Relaxed structures from a DFT study of Be on Al's site next to a vacancy of N in AlN (P63mc)

They can include metastable forms and reference structures, such as a clean host or a free molecule. Learned potentials proposed many of the starting structures, and made any amorphous part.

A periodic cell (Al79BeN79, charge -1, net moment 1 μB), relaxed in HSE06:
159
Lattice="-12.4285 0 0 6.2142 -5.3817 9.9579 -1.5536 13.4542 0" pbc="T T T"
Al -12.401 1.728 0.011
Al -3.074 1.754 0.002
Al -1.543 4.472 0
Al -12.452 7.218 0
Al -10.92 9.922 0.01
Al -4.646 9.875 0.003
Al -1.643 10.022 0.014
Al -3.038 12.41 0.039
Al -9.325 12.566 0.005
Al -6.209 12.556 0.001
Be -12.122 12.733 0.139
N -10.857 -0.887 1.831
N -7.76 -0.893 1.909
N -4.663 -0.898 1.907
N -9.312 1.796 1.901
N -6.206 1.795 1.9
N -3.106 1.799 1.904
N 0 1.793 1.911
N -10.875 4.485 1.893
N -7.765 4.485 1.892
N -4.657 4.485 1.892
N -1.552 4.486 1.902
N -9.323 7.179 1.894
N -6.212 7.176 1.891
N -3.108 7.176 1.897
N 0 7.175 1.9
N -1.543 9.841 1.943
N -10.875 9.867 1.909
N -7.768 9.868 1.898
N -4.66 9.867 1.907
N -1.579 -0.87 1.96
Al -1.546 11.667 2.422
Al -10.873 0.882 2.467
Al -7.761 0.899 2.491
Al -4.655 0.896 2.494
Al -1.557 0.906 2.505
Al -9.322 3.587 2.477
Al -6.208 3.589 2.482
Al -3.108 3.59 2.49
Al 0.001 3.585 2.485
Al -10.877 6.279 2.478
Al -7.768 6.281 2.474
Al -4.658 6.279 2.481
Al -1.555 6.283 2.489
Al -9.323 8.975 2.485
Al -6.213 8.972 2.483
Al -3.103 8.971 2.498
Al 0.004 8.967 2.497
Al -10.886 11.667 2.471
Al -7.768 11.659 2.495
Al -4.662 11.661 2.507
N -9.318 -1.795 4.386
N -6.212 -1.799 4.4
N -3.114 -1.799 4.409
N 0.01 -1.788 4.367
N -7.762 0.899 4.393
N -4.662 0.899 4.398
N -1.556 0.91 4.409
N 1.555 0.894 4.38
N -9.328 3.585 4.373
N -6.209 3.59 4.379
N -3.113 3.593 4.395
N -0.003 3.59 4.388
N -7.768 6.277 4.366
N -4.66 6.277 4.377
N -1.558 6.28 4.393
N 1.55 6.276 4.377
N -9.314 8.97 4.385
N -6.215 8.97 4.38
N -3.112 8.966 4.402
N 0.012 8.965 4.402
Al -7.767 -0.899 4.978
Al -4.662 -0.897 4.99
Al -1.546 -0.898 4.961
Al 1.555 -0.901 4.97
Al -9.322 1.793 4.97
Al -6.214 1.803 4.987
Al -3.11 1.801 4.989
Al 0.005 1.795 4.977
Al -7.772 4.483 4.954
Al -4.667 4.495 4.99
Al -1.556 4.486 4.982
Al 1.552 4.485 4.971
Al -9.32 7.171 4.963
Al -6.215 7.175 4.964
Al -3.115 7.174 4.991
Al 0.001 7.173 4.98
Al -7.762 9.857 4.992
Al -4.667 9.858 4.993
Al -1.549 9.872 4.96
Al 1.564 9.863 4.982
N -7.781 4.467 6.833
N -9.328 7.163 6.85
N -6.213 7.176 6.842
N -6.203 -3.605 6.897
N -3.113 -3.596 6.895
N 0.006 -3.588 6.872
N 3.126 -3.6 6.888
N -7.761 -0.901 6.882
N -4.665 -0.894 6.891
N -1.552 -0.898 6.874
N 1.561 -0.903 6.877
N -6.218 1.809 6.889
N -3.114 1.802 6.889
N 0.003 1.793 6.881
N 3.106 1.787 6.869
N -4.673 4.502 6.894
N -1.559 4.484 6.884
N 1.547 4.48 6.868
N -3.118 7.172 6.892
N -0.004 7.17 6.877
Al -6.212 -1.811 7.478
Al -3.108 -1.798 7.466
Al 0.003 -1.796 7.461
Al 3.116 -1.805 7.47
Al -7.768 0.898 7.468
Al -4.67 0.905 7.476
Al -1.557 0.899 7.462
Al 1.557 0.893 7.465
Al -6.239 3.616 7.487
Al -3.123 3.602 7.478
Al -0.001 3.59 7.471
Al 3.106 3.589 7.46
Al -7.757 6.266 7.475
Al -4.695 6.301 7.516
Al -1.559 6.281 7.473
Al 1.557 6.274 7.467
Al -6.21 8.929 7.515
Al 3.123 8.933 7.488
Al -3.103 8.97 7.469
Al 0.007 8.965 7.464
N 3.096 3.577 9.35
N -4.626 -4.553 9.412
N 4.694 -4.569 9.389
N -1.536 -4.474 9.37
N 1.564 -4.486 9.368
N -6.209 -1.829 9.378
N -3.108 -1.791 9.368
N 0.005 -1.791 9.364
N 3.122 -1.818 9.37
N -4.68 0.912 9.374
N -1.562 0.904 9.365
N 1.557 0.891 9.365
N 4.662 0.891 9.369
N -3.137 3.612 9.377
N -0.005 3.591 9.371
N -6.27 3.652 9.386
N -4.701 6.343 9.413
N -1.558 6.284 9.372
N 1.534 6.274 9.356
Al -1.553 -0.894 9.95
Al 0.002 1.796 9.95
Al -3.101 -3.594 9.956
Al 0.014 -3.586 9.957
Al -4.669 -0.897 9.952
Al 1.566 -0.906 9.951
Al -3.121 1.811 9.952
Al 3.112 1.801 9.953
Al -1.563 4.49 9.956

A periodic cell (Al79BeN79, charge +2), relaxed in HSE06:
159
Lattice="-12.4285 0 0 6.2142 -5.3817 9.9579 -1.5536 13.4542 0" pbc="T T T"
Al -6.209 1.776 0
Al -3.108 1.798 0.02
Al -4.659 4.491 0.017
Al -1.568 4.484 0.015
Al -12.443 7.169 0.009
Al -6.228 7.228 0.013
Al -4.67 9.872 0.001
Al -9.281 12.524 0.014
Al -6.204 12.552 0
Al -3.108 12.56 0.004
Al -9.316 6.779 0.129
Al -11.22 10.074 0.129
Be -7.374 10.097 0.176
N -7.754 9.875 1.814
N -10.864 -0.901 1.892
N -7.768 -0.899 1.905
N -4.654 -0.901 1.9
N -1.543 -0.901 1.901
N -9.32 1.797 1.898
N -6.217 1.792 1.899
N -3.104 1.802 1.942
N 0.01 1.793 1.895
N -10.869 4.499 1.884
N -7.773 4.496 1.889
N -4.655 4.485 1.94
N -1.559 4.483 1.934
N -9.322 7.18 1.896
N -6.22 7.181 1.905
N -3.105 7.184 1.896
N 0.007 7.179 1.896
N -10.871 9.865 1.894
N -4.653 9.869 1.901
N -1.539 9.862 1.892
Al -10.869 0.9 2.495
Al -7.769 0.897 2.49
Al -4.671 0.885 2.479
Al -1.536 0.888 2.482
Al -9.322 3.586 2.49
Al -6.225 3.58 2.479
Al -3.107 3.588 2.524
Al 0.013 3.581 2.478
Al -10.9 6.274 2.525
Al -7.738 6.275 2.519
Al -4.659 6.3 2.48
Al -1.558 6.293 2.48
Al -9.279 8.996 2.46
Al -6.218 8.981 2.473
Al -3.107 8.974 2.496
Al -0.014 8.952 2.525
Al -10.863 11.692 2.522
Al -7.765 11.654 2.473
Al -4.654 11.661 2.491
Al -1.547 11.66 2.494
N -9.321 -1.796 4.399
N -6.22 -1.801 4.378
N -3.102 -1.792 4.393
N 0.012 -1.801 4.391
N -7.774 0.894 4.39
N -4.681 0.879 4.38
N -1.529 0.882 4.383
N 1.555 0.894 4.393
N -9.326 3.587 4.389
N -6.242 3.584 4.378
N 0.026 3.584 4.369
N -7.77 6.283 4.398
N -4.663 6.309 4.381
N -1.542 6.307 4.372
N 1.554 6.282 4.403
N -9.317 8.973 4.358
N -6.219 8.983 4.379
N -3.099 8.972 4.394
N 0.009 8.972 4.402
N -3.109 3.589 4.54
Al -3.106 1.697 4.913
Al -4.744 4.536 4.914
Al -1.466 4.536 4.918
Al -7.765 -0.898 4.982
Al -4.669 -0.919 4.971
Al -1.54 -0.914 4.978
Al 1.555 -0.896 4.992
Al -9.323 1.79 4.983
Al -6.228 1.786 4.971
Al 0.012 1.797 4.987
Al -7.788 4.486 4.983
Al 1.563 4.483 4.995
Al -9.322 7.188 4.986
Al -6.221 7.201 4.977
Al -3.097 7.185 4.987
Al 0.005 7.187 5.005
Al -7.77 9.869 4.978
Al -4.657 9.867 4.974
Al -1.549 9.868 4.993
Al 1.564 9.868 4.99
N -3.109 1.767 6.849
Al -3.103 3.591 6.758
N -4.687 4.497 6.849
N -1.532 4.498 6.829
N -6.219 -3.589 6.877
N -3.1 -3.594 6.877
N 0.005 -3.592 6.889
N 3.11 -3.588 6.886
N -7.771 -0.897 6.882
N -4.663 -0.903 6.879
N -1.546 -0.899 6.882
N 1.554 -0.892 6.89
N -6.216 1.794 6.879
N -0.005 1.813 6.894
N 3.103 1.793 6.885
N -7.775 4.486 6.882
N 1.541 4.485 6.89
N -9.321 7.182 6.881
N -6.212 7.179 6.877
N -3.093 7.16 6.891
N -0.005 7.169 6.899
Al -4.671 0.889 7.438
Al -1.542 0.894 7.446
Al -6.227 3.583 7.442
Al -4.657 6.291 7.447
Al -6.224 -1.798 7.462
Al -3.103 -1.8 7.456
Al 0.01 -1.8 7.47
Al 3.105 -1.793 7.478
Al -7.777 0.892 7.469
Al 1.548 0.901 7.48
Al -0.02 3.606 7.512
Al 3.093 3.586 7.463
Al -7.77 6.285 7.462
Al -1.547 6.254 7.514
Al 1.556 6.28 7.475
Al -6.214 8.979 7.457
Al -3.1 8.962 7.472
Al 0.005 8.967 7.48
Al 3.105 8.972 7.48
N -4.672 0.892 9.35
N -4.661 -4.461 9.358
N -1.545 -4.51 9.373
N 1.561 -4.49 9.382
N 4.657 -4.482 9.382
N -6.235 -1.795 9.369
N -3.102 -1.791 9.365
N 0.018 -1.808 9.375
N 3.102 -1.79 9.386
N -1.542 0.885 9.354
N 1.53 0.909 9.385
N 4.658 0.898 9.377
N -6.228 3.582 9.353
N -0.066 3.646 9.409
N 3.086 3.581 9.362
N -1.532 6.198 9.41
N -7.757 6.278 9.369
N -4.664 6.299 9.353
N 1.565 6.279 9.372
Al -4.685 -0.95 9.947
Al -6.222 -3.587 9.956
Al -3.094 -3.597 9.956
Al -1.521 -0.946 9.95
Al 3.094 1.793 9.957
Al 4.597 4.488 9.954
Al -6.238 7.233 9.953

A periodic cell (Al79BeN79, charge +1, net moment 1 μB), relaxed in HSE06:
159
Lattice="-12.4285 0 0 6.2142 -5.3817 9.9579 -1.5536 13.4542 0" pbc="T T T"
Al -6.214 1.786 -0.001
Al -3.109 1.796 0.006
Al -4.668 4.494 0.005
Al -1.563 4.481 0.003
Al -9.34 7.031 0.039
Al -12.447 7.166 0.002
Al -6.234 7.228 0.011
Al -11.01 9.926 0.039
Al -4.665 9.875 0.003
Al -1.583 9.871 0.001
Al -9.284 12.518 0.011
Al -12.432 12.57 -0.001
Al -6.205 12.554 0.002
Al -3.103 12.562 0.003
Be -7.405 10.078 0.166
N -7.747 9.878 1.823
N -10.868 -0.9 1.896
N -7.767 -0.9 1.904
N -4.652 -0.895 1.902
N -1.544 -0.897 1.902
N -9.321 1.795 1.898
N -6.216 1.794 1.9
N -3.105 1.797 1.915
N 0.005 1.794 1.897
N -10.874 4.492 1.893
N -7.773 4.492 1.895
N -4.661 4.487 1.914
N -1.556 4.484 1.91
N -9.324 7.185 1.885
N -6.218 7.179 1.905
N -3.107 7.179 1.898
N 0.001 7.175 1.894
N -10.868 9.861 1.884
N -4.65 9.87 1.904
N -1.545 9.864 1.898
Al -10.872 0.897 2.491
Al -7.769 0.895 2.486
Al -4.665 0.893 2.483
Al -1.545 0.895 2.486
Al -9.324 3.587 2.489
Al -6.221 3.586 2.481
Al -3.109 3.589 2.497
Al 0.004 3.585 2.483
Al -10.887 6.278 2.501
Al -7.756 6.279 2.495
Al -4.662 6.289 2.484
Al -1.558 6.283 2.484
Al -9.282 8.993 2.452
Al -6.217 8.98 2.472
Al -3.105 8.97 2.494
Al -0.004 8.959 2.502
Al -10.868 11.672 2.498
Al -7.763 11.654 2.47
Al -4.654 11.662 2.491
Al -1.548 11.659 2.492
N -9.323 -1.797 4.389
N -6.216 -1.798 4.378
N -3.103 -1.793 4.392
N 0.005 -1.797 4.391
N -7.774 0.895 4.388
N -4.67 0.891 4.387
N -1.545 0.894 4.391
N 1.55 0.897 4.393
N -9.328 3.589 4.389
N -6.229 3.587 4.384
N -3.111 3.588 4.433
N 0.006 3.589 4.382
N -7.771 6.282 4.387
N -4.66 6.29 4.389
N -1.549 6.286 4.382
N 1.554 6.282 4.392
N -9.314 8.975 4.359
N -6.215 8.976 4.379
N -3.101 8.967 4.395
N 0.006 8.968 4.392
Al -3.109 1.76 4.938
Al -4.693 4.502 4.937
Al -1.527 4.501 4.946
Al -7.767 -0.901 4.974
Al -4.664 -0.908 4.97
Al -1.548 -0.903 4.978
Al 1.554 -0.897 4.984
Al -9.325 1.792 4.979
Al -6.224 1.789 4.97
Al 0.004 1.8 4.987
Al -7.781 4.488 4.976
Al 1.552 4.486 4.987
Al -9.322 7.186 4.975
Al -6.218 7.187 4.972
Al -3.099 7.176 4.986
Al 0 7.177 4.992
Al -7.766 9.868 4.973
Al -4.658 9.865 4.975
Al -1.55 9.866 4.985
Al 1.562 9.865 4.977
N -6.215 -3.591 6.875
N -3.101 -3.595 6.878
N 0.003 -3.591 6.884
N 3.109 -3.59 6.878
N -7.771 -0.9 6.876
N -4.663 -0.904 6.875
N -1.552 -0.896 6.882
N 1.551 -0.892 6.884
N -6.221 1.791 6.875
N -3.115 1.774 6.869
N -0.008 1.812 6.894
N 3.1 1.795 6.881
N -7.777 4.486 6.877
N -4.683 4.488 6.869
N -1.555 4.485 6.862
N 1.539 4.486 6.888
N -9.321 7.18 6.875
N -6.212 7.174 6.875
N -3.094 7.16 6.893
N -0.006 7.167 6.891
Al -3.115 3.585 7.142
Al -6.221 -1.799 7.463
Al -3.106 -1.801 7.461
Al 0.003 -1.797 7.469
Al 3.103 -1.795 7.47
Al -7.78 0.891 7.464
Al -4.68 0.883 7.451
Al -1.544 0.893 7.459
Al 1.546 0.903 7.475
Al -6.237 3.579 7.453
Al -0.016 3.605 7.516
Al 3.094 3.588 7.465
Al -7.771 6.282 7.463
Al -4.659 6.29 7.458
Al -1.546 6.258 7.518
Al 1.556 6.282 7.473
Al -6.213 8.971 7.462
Al -3.101 8.961 7.472
Al 0.002 8.966 7.472
Al 3.107 8.971 7.472
N -4.657 -4.485 9.364
N -1.546 -4.511 9.373
N 1.555 -4.487 9.373
N 4.66 -4.481 9.373
N -6.223 -1.796 9.367
N -3.106 -1.797 9.366
N -0.001 -1.795 9.372
N 3.098 -1.79 9.374
N -4.678 0.889 9.355
N -1.564 0.912 9.361
N 1.528 0.914 9.377
N 4.651 0.895 9.368
N -6.23 3.578 9.356
N -0.055 3.648 9.411
N 3.096 3.587 9.365
N -1.527 6.204 9.411
N -7.761 6.278 9.367
N -4.65 6.265 9.359
N 1.566 6.285 9.371
Al -6.214 -3.591 9.956
Al -3.097 -3.6 9.956
Al -4.67 -0.925 9.955
Al -1.549 -0.91 9.955
Al 3.094 1.795 9.957

A periodic cell (Al79BeN79), relaxed in HSE06:
159
Lattice="-12.4285 0 0 6.2142 -5.3817 9.9579 -1.5536 13.4542 0" pbc="T T T"
Al -12.423 1.789 -0.001
Al -6.216 1.792 -0.001
Al -3.108 1.795 0
Al -4.671 4.496 -0.001
Al -6.24 7.226 0.009
Al -3.12 7.177 0.001
Al -4.663 9.875 0.005
Al -1.56 9.867 0.001
Al -9.287 12.512 0.006
Al -6.207 12.554 0.003
Al -3.098 12.562 0.003
Be -7.439 10.057 0.155
N -7.74 9.881 1.831
N -10.867 -0.901 1.896
N -7.764 -0.899 1.903
N -4.648 -0.89 1.905
N -1.543 -0.893 1.904
N -9.32 1.794 1.899
N -6.214 1.796 1.901
N -3.104 1.796 1.902
N 0.004 1.795 1.901
N -10.876 4.488 1.898
N -7.773 4.491 1.897
N -4.663 4.487 1.902
N -1.555 4.483 1.899
N -9.323 7.193 1.868
N -6.214 7.178 1.906
N -3.106 7.175 1.902
N -0.003 7.172 1.894
N -10.859 9.856 1.868
N -4.646 9.872 1.906
N -1.545 9.865 1.901
Al -9.282 8.991 2.445
Al -10.873 0.895 2.489
Al -7.768 0.894 2.485
Al -4.659 0.9 2.489
Al -1.55 0.901 2.493
Al -9.324 3.589 2.488
Al -6.218 3.591 2.486
Al -3.109 3.59 2.488
Al -0.001 3.59 2.491
Al -10.875 6.286 2.481
Al -7.77 6.288 2.477
Al -4.662 6.282 2.49
Al -1.555 6.276 2.492
Al -6.214 8.979 2.47
Al -3.101 8.968 2.494
Al 0.01 8.964 2.481
Al -10.867 11.655 2.477
Al -7.76 11.654 2.467
Al -4.652 11.664 2.492
Al -1.547 11.659 2.49
N -9.323 -1.799 4.38
N -6.212 -1.796 4.378
N -3.102 -1.793 4.393
N 0.002 -1.795 4.391
N -7.773 0.896 4.387
N -4.663 0.899 4.392
N -1.553 0.902 4.397
N 1.548 0.898 4.392
N -9.329 3.589 4.39
N -6.221 3.589 4.389
N -3.113 3.587 4.392
N -0.007 3.592 4.393
N -7.772 6.283 4.38
N -4.658 6.278 4.396
N -1.552 6.272 4.393
N 1.555 6.282 4.384
N -9.311 8.976 4.361
N -6.211 8.972 4.38
N -3.1 8.964 4.396
N 0.006 8.966 4.384
Al -7.767 -0.902 4.968
Al -4.661 -0.9 4.971
Al -1.551 -0.896 4.981
Al 1.555 -0.897 4.978
Al -9.326 1.794 4.978
Al -6.221 1.792 4.973
Al -3.111 1.795 4.976
Al -0.001 1.803 4.99
Al -7.776 4.489 4.973
Al -4.666 4.483 4.975
Al -1.562 4.481 4.99
Al 1.546 4.488 4.985
Al -9.321 7.184 4.968
Al -6.215 7.179 4.97
Al -3.1 7.17 4.991
Al -0.002 7.171 4.984
Al -7.763 9.867 4.97
Al -4.656 9.864 4.976
Al -1.548 9.864 4.979
Al 1.562 9.862 4.969
N -6.212 -3.592 6.874
N -3.101 -3.594 6.88
N 0.002 -3.589 6.881
N 3.108 -3.592 6.873
N -7.771 -0.902 6.872
N -4.663 -0.903 6.874
N -1.554 -0.893 6.883
N 1.551 -0.893 6.88
N -6.225 1.789 6.874
N -3.119 1.789 6.887
N -0.008 1.81 6.895
N 3.099 1.795 6.879
N -7.778 4.485 6.875
N -4.673 4.477 6.886
N -1.585 4.467 6.898
N 1.536 4.486 6.888
N -9.321 7.178 6.871
N -6.211 7.171 6.875
N -3.095 7.161 6.895
N -0.007 7.164 6.888
Al -6.217 -1.799 7.463
Al -3.107 -1.798 7.465
Al -0.001 -1.794 7.469
Al 3.103 -1.796 7.465
Al -7.78 0.892 7.463
Al -4.677 0.887 7.462
Al -1.555 0.902 7.468
Al 1.543 0.904 7.474
Al -6.233 3.58 7.462
Al -3.132 3.575 7.476
Al -0.027 3.606 7.52
Al 3.094 3.589 7.468
Al -1.549 6.248 7.52
Al -7.769 6.279 7.464
Al -4.657 6.276 7.465
Al 1.555 6.281 7.473
Al -6.211 8.966 7.465
Al -3.101 8.959 7.473
Al 0 8.963 7.468
Al 3.109 8.969 7.467
N -4.654 -4.495 9.367
N -1.545 -4.51 9.374
N 1.554 -4.485 9.369
N 4.663 -4.481 9.368
N -6.218 -1.798 9.365
N -3.107 -1.798 9.367
N -0.01 -1.788 9.37
N 3.097 -1.791 9.367
N -4.68 0.887 9.36
N -1.575 0.929 9.366
N 1.529 0.915 9.375
N 4.645 0.892 9.364
N -6.23 3.575 9.36
N -0.047 3.648 9.415
N 3.1 3.589 9.368
N -4.64 6.246 9.363
N -1.522 6.211 9.415
N -7.76 6.278 9.366
N 1.569 6.288 9.372
Al -3.141 1.818 9.927
Al -4.655 4.444 9.926
Al -3.098 -3.599 9.956
Al -4.664 -0.906 9.957
Al -1.563 -0.884 9.955
Al 4.655 -0.901 9.956
Al -6.231 1.784 9.953
Al -6.2 7.162 9.954

A periodic cell (Al79BeN79), relaxed in HSE06:
159
Lattice="-12.4285 0 0 6.2142 -5.3817 9.9579 -1.5536 13.4542 0" pbc="T T T"
Al -12.394 1.749 0.008
Al -9.313 1.791 0.005
Al -6.204 1.798 0.004
Al -10.876 4.483 0.001
Al -7.768 4.486 0.002
Al -4.655 4.48 0.001
Al -1.543 4.473 -0.001
Al -9.331 7.187 0.001
Al -6.219 7.171 0
Al -3.109 7.167 0
Al -10.9 9.917 0.011
Al -7.78 9.868 0.002
Al -9.323 12.566 0.006
Al -6.221 12.558 0.002
Be -12.098 12.748 0.156
N -10.847 -0.882 1.832
N -7.752 -0.892 1.908
N -4.651 -0.898 1.902
N -1.536 -0.908 1.869
N -9.307 1.801 1.907
N -6.203 1.798 1.906
N -3.098 1.79 1.898
N 0.005 1.792 1.905
N -10.874 4.487 1.903
N -7.764 4.487 1.904
N -4.656 4.486 1.902
N -1.552 4.485 1.901
N -9.323 7.178 1.903
N -6.215 7.174 1.9
N -3.107 7.179 1.9
N -0.004 7.182 1.898
N -10.874 9.869 1.908
N -7.766 9.866 1.903
N -4.663 9.863 1.896
N -1.554 9.884 1.869
Al -1.514 11.682 2.447
Al -10.866 0.891 2.469
Al -7.758 0.901 2.494
Al -4.653 0.896 2.492
Al -1.544 0.891 2.479
Al -9.319 3.591 2.491
Al -6.209 3.591 2.495
Al -3.104 3.586 2.491
Al 0.001 3.585 2.487
Al -10.878 6.282 2.487
Al -7.769 6.281 2.49
Al -4.661 6.281 2.493
Al -1.556 6.28 2.489
Al -9.322 8.973 2.492
Al -6.215 8.967 2.493
Al -3.106 8.977 2.483
Al -0.001 8.979 2.478
Al -10.874 11.67 2.471
Al -7.761 11.659 2.495
Al -4.65 11.655 2.483
N -9.317 -1.791 4.382
N -6.207 -1.799 4.397
N -3.1 -1.797 4.386
N 0.012 -1.788 4.362
N -7.761 0.898 4.395
N -4.658 0.896 4.393
N -1.554 0.892 4.382
N 1.557 0.895 4.38
N -9.323 3.589 4.394
N -6.213 3.592 4.399
N -3.112 3.589 4.393
N -0.004 3.587 4.389
N -7.773 6.278 4.393
N -4.666 6.283 4.395
N -1.56 6.28 4.391
N 1.548 6.28 4.391
N -9.318 8.969 4.397
N -6.212 8.963 4.395
N -3.105 8.973 4.385
N -0.003 8.973 4.381
Al -7.763 -0.9 4.977
Al -4.654 -0.899 4.981
Al -1.545 -0.901 4.971
Al 1.56 -0.896 4.972
Al -9.321 1.79 4.973
Al -6.21 1.795 4.983
Al -3.105 1.794 4.98
Al 0.002 1.789 4.969
Al -7.771 4.485 4.978
Al -4.661 4.493 4.992
Al -1.557 4.485 4.98
Al 1.548 4.483 4.975
Al -9.326 7.174 4.976
Al -6.222 7.172 4.992
Al -3.114 7.179 4.986
Al -0.007 7.18 4.975
Al -7.76 9.861 4.992
Al -4.661 9.862 4.986
Al -1.552 9.875 4.97
Al 1.554 9.87 4.972
N -6.201 -3.602 6.896
N -3.114 -3.599 6.889
N 0.001 -3.585 6.873
N 3.111 -3.592 6.877
N -7.761 -0.903 6.881
N -4.657 -0.899 6.882
N -1.552 -0.901 6.874
N 1.557 -0.901 6.875
N -6.214 1.798 6.885
N -3.109 1.798 6.882
N -0.002 1.789 6.874
N 3.106 1.787 6.876
N -7.779 4.48 6.889
N -4.668 4.501 6.897
N -1.561 4.486 6.88
N 1.544 4.48 6.875
N -9.333 7.168 6.888
N -6.245 7.158 6.9
N -3.124 7.177 6.89
N -0.01 7.176 6.876
Al -6.207 -1.804 7.475
Al -3.106 -1.801 7.47
Al 0.002 -1.794 7.469
Al 3.111 -1.797 7.467
Al -7.767 0.893 7.467
Al -4.661 0.897 7.47
Al -1.557 0.895 7.467
Al 1.551 0.892 7.465
Al -6.215 3.592 7.47
Al -3.117 3.595 7.476
Al -0.011 3.583 7.465
Al 3.092 3.578 7.463
Al -7.792 6.266 7.478
Al -4.687 6.297 7.521
Al -1.566 6.28 7.469
Al 1.536 6.271 7.464
Al -6.209 8.939 7.521
Al -3.105 8.972 7.474
Al 0 8.97 7.465
Al 3.112 8.967 7.466
N -4.628 -4.552 9.416
N -1.538 -4.475 9.374
N 1.562 -4.486 9.367
N 4.682 -4.517 9.365
N -6.205 -1.819 9.375
N -3.106 -1.794 9.371
N 0.003 -1.79 9.369
N 3.115 -1.804 9.368
N -4.669 0.903 9.372
N -1.563 0.9 9.369
N 1.551 0.892 9.367
N 4.661 0.893 9.368
N -6.235 3.619 9.368
N -3.131 3.606 9.376
N -0.014 3.582 9.366
N 3.089 3.578 9.362
N -4.706 6.339 9.417
N -1.56 6.28 9.37
N 1.538 6.266 9.362
Al 4.627 4.509 9.928
Al 3.113 7.135 9.927
Al 3.122 -3.601 9.956
Al -6.222 1.807 9.956
Al 1.537 4.475 9.955
